DFT results

compound, system, method, remark, E_seg relative to a substitutional site in bulk Ru (negative if bound) [eV]
Si at the (20-21)[1-210] symmetric tilt grain boundary in hcp Ru, "substituting on the most compressed Ru site, one solute atom per 0.72 nm²", r2SCAN meta-GGA, this method missed its lab check, -0.19